Calculations on the reaction Ru(tmm)(CO)3 → Ru(tmm)(CO)2* + CO* (Ru(tmm)(CO)3 = tricarbonyl(trimethylenemethane)ruthenium) at a full inhibitor layer of aniline (bound by aniline → C6H6N* + ½ H2; 5.4 per nm²) on bare Cu(111) (1.48 nm² cell, gas at 10 Pa) with transition-state theory on rev-vdW-DF2//r²SCAN+rVV10 (remark: not checked against measurements; a higher saddle may lie on the way; a surface atom is drawn up, over an unknown barrier; an unconfirmed saddle; with estimated vibrations) yield an Arrhenius activation energy for reaction from the adsorbed state (250 °C) of 2.13 eV, a log10 of the first-order rate constant for reaction of the adsorbed species, in s⁻¹, at 250 °C of -7.4, a log10 of the rate constant of the reverse reaction in s⁻¹ at 250 °C of 10.7 and a log10 of the site-normalised forward rate (s⁻¹) at 250 °C, reverse step neglected of -19.0.
With transition-state theory on optB88-vdW//r²SCAN+rVV10, we obtain for the reaction [C2H3O2]* + Ru(tmm)(CO)3 → [C2H3O2]Ru(tmm)(CO)2* + CO (Ru(tmm)(CO)3 = tricarbonyl(trimethylenemethane)ruthenium) at a full inhibitor layer of acetic acid (bound by AcOH → C2H3O2* + ½ H2; 7.6 per nm²) on Ru(0001) (clean surface) (surface cell area 1.57 nm², p = 10 Pa) (remark: not checked against measurements; an unconfirmed saddle; with estimated vibrations) an Arrhenius activation energy for reaction from the adsorbed state (250 °C) of 2.17 eV, a log10 of the first-order rate constant for reaction of the adsorbed species, in s⁻¹, at 250 °C of -8.4, a log10 of the rate constant of the reverse reaction in s⁻¹ at 250 °C of 7.0 and a log10 of the probability of reaction per gas-surface collision at 250 °C of -22.5.
Calculations on the reaction N-H* + MoO2Cl2 → N-MoO2Cl* + HCl at a full inhibitor layer of phenol (bound by phenol → C6H5O* + H*; 1.7 per nm²), less one molecule per cell, on amorphous Si3N4 with surface densities of 4.3 NH2 and 4.3 NH per nm² (surface cell area 1.16 nm², p = 10 Pa) with transition-state theory on HSE06-D3(BJ)//r²SCAN+rVV10 (remark: not checked against measurements; its edge-sharing tetrahedra may be unusually reactive; one patch of a glass that a learned potential made; the slab has a lower form; with estimated vibrations) yield an Arrhenius activation energy for reaction from the adsorbed state (400 °C) of 1.00 eV, a log10 of the first-order rate constant for reaction of the adsorbed species, in s⁻¹, at 400 °C of 5.7 and a log10 of the probability of reaction per gas-surface collision at 400 °C of -0.6.
With transition-state theory on optB88-vdW//r²SCAN+rVV10, we obtain for the reaction [C2H3O2]* + Hf(NMe2)4 → NMe2* + [C2H3O2]Hf(NMe2)3* (Hf(NMe2)4 = tetrakis(dimethylamido)hafnium) at a full inhibitor layer of acetic acid (bound by AcOH → C2H3O2* + ½ H2; 5.6 per nm²), less one molecule per cell, on bare TiN(100) (1.78 nm² cell, gas at 10 Pa) (remark: not checked against measurements; its electronic state is in doubt; with estimated vibrations) an Arrhenius activation energy for reaction from the adsorbed state (250 °C) of 1.00 eV, a log10 of the first-order rate constant for reaction of the adsorbed species, in s⁻¹, at 250 °C of -1.8 and a log10 of the site-normalised forward rate (s⁻¹) at 250 °C, reverse step neglected of -4.4.
With transition-state theory on optB88-vdW//r²SCAN+rVV10, we obtain for the reaction [C6H6N]* + HfCl4 → Cl* + [C6H6N]HfCl3 at a full inhibitor layer of aniline (bound by aniline → C6H6N* + ½ H2; 4.3 per nm²), less one molecule per cell, on NiAl (110), bare (surface cell area 0.92 nm², p = 10 Pa) (remark: not checked against measurements; from a constrained structure, not a true saddle; with estimated vibrations) an Arrhenius activation energy for reaction from the adsorbed state (250 °C) of 0.49 eV, a log10 of the first-order rate constant for reaction of the adsorbed species, in s⁻¹, at 250 °C of 8.4, a log10 of the rate constant of the reverse reaction in s⁻¹ at 250 °C of 5.8 and a log10 of the probability of reaction per gas-surface collision at 250 °C of -1.7.
Calculations on the reaction C3H9Si* + NH3 → C3H11NSi + H* at a full inhibitor layer of (dimethylamino)trimethylsilane (bound by SiMe3(NMe2) + H* → SiC3H9* + C2H7N; 2.8 per nm²) on amorphous SiO2 with 4.1 OH per 100 Å² of surface (surface cell area 1.45 nm², p = 10 Pa) with transition-state theory on optB88-vdW//r²SCAN+rVV10 (remark: r2SCAN+rVV10 missed its lab check on layers' densities and losses; one patch of a glass that a learned potential made; the slab has a lower form) yield an Arrhenius activation energy for reaction from the adsorbed state (250 °C) of 1.28 eV, a log10 of the first-order rate constant for reaction of the adsorbed species, in s⁻¹, at 250 °C of -1.8, a log10 of the rate constant of the reverse reaction in s⁻¹ at 250 °C of 4.4, a kB T² d ln k_des/dT for the gaseous product at 250 °C of 0.96 eV, a log10 of the first-order rate constant for desorption of the gaseous product in s⁻¹ at 250 °C of 9.0 and a log10 of the probability of reaction per gas-surface collision at 250 °C of -14.1.
Calculations on the reaction O-H* + SiMe3(NMe2) → O-SiMe3* + HNMe2 (SiMe3(NMe2) = (dimethylamino)trimethylsilane) on model ruthenium native oxide, disordered RuO2 on Ru(0001), OH density 3.8 per nm² (surface cell area 1.57 nm², p = 10 Pa) with transition-state theory on optB88-vdW//r²SCAN+rVV10 (remark: r2SCAN+rVV10 missed its lab check on sticking probabilities; a structure isn't fully relaxed; includes a change of the surface's moments; includes a rearrangement of the surface; its electronic state is in doubt; one patch of a glass that a learned potential made; other bonds change too; with estimated vibrations) yield an Arrhenius activation energy for reaction from the adsorbed state (250 °C) of 0.91 eV and a log10 of the first-order rate constant for reaction of the adsorbed species, in s⁻¹, at 250 °C of 6.2.
With transition-state theory on optB88-vdW//r²SCAN+rVV10, we obtain for the reaction O-H* + SnCl4 → O-SnCl3* + HCl on amorphous Al2O3 with 7.2 OH per nm² (1.11 nm² cell, gas at 10 Pa) (remark: r2SCAN+rVV10 missed its lab check on sticking probabilities; one patch of a glass that a learned potential made; other bonds change too; the products lie above the transition state; the slab has a lower form) an Arrhenius activation energy for reaction from the adsorbed state (250 °C) of 0.55 eV, a log10 of the first-order rate constant for reaction of the adsorbed species, in s⁻¹, at 250 °C of 6.2 and a log10 of the probability of reaction per gas-surface collision at 250 °C of -0.1.
Calculations on the reaction HfCl4 → HfCl4* (between the inhibitors) at a full inhibitor layer of trimethoxy(propyl)silane (bound by Si(nPr)(OMe)3 → SiC5H13O2* + CH2O* + ½ H2; 2.0 per nm²), less one molecule per cell, on Mo(110) (clean surface) (surface cell area 1.54 nm², p = 10 Pa) with transition-state theory on optB88-vdW//r²SCAN+rVV10 (remark: not checked against measurements; from a constrained structure, not a true saddle; the top may be a constrained point on the way into the layer; with estimated vibrations) yield an Arrhenius activation energy for reaction from the adsorbed state (250 °C) of 1.86 eV, a log10 of the first-order rate constant for reaction of the adsorbed species, in s⁻¹, at 250 °C of -4.4, a log10 of the rate constant of the reverse reaction in s⁻¹ at 250 °C of -7.8 and a log10 of the probability of reaction per gas-surface collision at 250 °C of -0.1.
With transition-state theory on ωB97M-V//r²SCAN+rVV10, we obtain for the reaction O-H* + Hf(OtBu)4 → O-Hf(OtBu)3* + tBuOH (Hf(OtBu)4 = tetrakis(tert-butoxo)hafnium) at a full inhibitor layer of bis(dimethylamino)dimethylsilane (bound by SiMe2(NMe2)2 + H* → SiC4H12N* + C2H7N; 1.7 per nm²), less one molecule per cell, on amorphous HfO2 with 6.7 OH per 100 Å² of surface (surface cell area 1.19 nm², p = 10 Pa) (remark: not checked against measurements; crowded by its periodic images; one patch of a glass that a learned potential made; with estimated vibrations) an Arrhenius activation energy for reaction from the adsorbed state (250 °C) of 0.33 eV and a log10 of the first-order rate constant for reaction of the adsorbed species, in s⁻¹, at 250 °C of 6.3.
With transition-state theory on rev-vdW-DF2//r²SCAN+rVV10, we obtain for the reaction [C4H9S]* + Ru(EtCp)2 → EtCp* + [C4H9S]Ru(EtCp) (Ru(EtCp)2 = bis(ethylcyclopentadienyl)ruthenium) at a full inhibitor layer of butanethiol (bound by BuSH + OH* → C4H9S* + H2O; 2.7 per nm²), less one molecule per cell, on amorphous TiO2 with 4.1 OH per 100 Å² of surface (surface cell area 1.46 nm², p = 10 Pa) (remark: not checked against measurements; a higher saddle may lie on the way; from a constrained structure, not a true saddle; one patch of a glass that a learned potential made; the constraint may raise the top; the products lie above the transition state; with estimated vibrations) an Arrhenius activation energy for reaction from the adsorbed state (250 °C) of 2.08 eV, a log10 of the first-order rate constant for reaction of the adsorbed species, in s⁻¹, at 250 °C of -7.4 and a log10 of the probability of reaction per gas-surface collision at 250 °C of -19.6.
With transition-state theory on optB88-vdW//r²SCAN+rVV10, we obtain for the reaction Hf(MeCp)2Me(OMe) → C14H19HfO* + H* (by C-H scission; Hf(MeCp)2Me(OMe) = methoxo(methyl)bis(methylcyclopentadienyl)hafnium) at a full inhibitor layer of butanethiol (bound by BuSH → C4H9* + S* + ½ H2; 2.7 per nm²) on bare W(110) (1.48 nm² cell, gas at 10 Pa) (remark: not checked against measurements; with estimated vibrations) an Arrhenius activation energy for reaction from the adsorbed state (250 °C) of 1.02 eV, a log10 of the first-order rate constant for reaction of the adsorbed species, in s⁻¹, at 250 °C of 0.8, a log10 of the rate constant of the reverse reaction in s⁻¹ at 250 °C of 6.5 and a log10 of the probability of reaction per gas-surface collision at 250 °C of -8.2.
Calculations on the reaction O-H* + Zr(NMe2)4 → O-Zr(NMe2)3* + HNMe2 (Zr(NMe2)4 = tetrakis(dimethylamido)zirconium) on hydroxylated monoclinic ZrO2 (-111) surface with a bridging OH density of 4.5 nm⁻² (surface cell area 1.33 nm², p = 10 Pa) with transition-state theory on ωB97M-V//r²SCAN+rVV10 (remark: r2SCAN+rVV10 missed its lab check on sticking probabilities; a lower path may exist; includes a rearrangement of the surface) yield an Arrhenius activation energy for reaction from the adsorbed state (250 °C) of 0.55 eV and a log10 of the first-order rate constant for reaction of the adsorbed species, in s⁻¹, at 250 °C of 8.1.
Calculations on the reaction Ru(tmm)(CO)3 → Ru(tmm)(CO)2* + CO* (Ru(tmm)(CO)3 = tricarbonyl(trimethylenemethane)ruthenium) at a full inhibitor layer of (dimethylamino)trimethylsilane (bound by SiMe3(NMe2) → SiC5H14N* + ½ H2; 0.9 per nm²) on clean (010) surface of orthorhombic NiSi (Pnma, b < a and b < c) (surface cell area 1.13 nm², p = 10 Pa) with transition-state theory on optB88-vdW//r²SCAN+rVV10 (remark: not checked against measurements; the slab has a lower form; with estimated vibrations) yield an Arrhenius activation energy for reaction from the adsorbed state (250 °C) of 0.23 eV, a log10 of the first-order rate constant for reaction of the adsorbed species, in s⁻¹, at 250 °C of 10.9, a log10 of the rate constant of the reverse reaction in s⁻¹ at 250 °C of 2.9 and a log10 of the site-normalised forward rate (s⁻¹) at 250 °C, reverse step neglected of 3.7.
Calculations on the reaction C6H6N* + H2 → aniline + H* at a full inhibitor layer of aniline (bound by aniline + OH* → C6H6N* + H2O; 3.9 per nm²) on amorphous Ta2O5 with 4.7 OH per 100 Å² of surface (surface cell area 1.27 nm², p = 10 Pa) with transition-state theory on r²SCAN+rVV10 (remark: this method missed its lab check on layers' densities and losses; one patch of a glass that a learned potential made; the slab has a lower form) yield an Arrhenius activation energy for reaction from the adsorbed state (250 °C) of 1.22 eV, a log10 of the prefactor of the reaction from the adsorbed state in s⁻¹ at 250 °C of 11.5, a log10 of the first-order rate constant for reaction of the adsorbed species, in s⁻¹, at 250 °C of -0.3, a log10 of the rate constant of the reverse reaction in s⁻¹ at 250 °C of 10.1, a kB T² d ln k_des/dT for the gaseous product at 250 °C of 0.65 eV and a log10 of the attempt frequency for desorption of the volatile product in s⁻¹ at 250 °C of 18.2.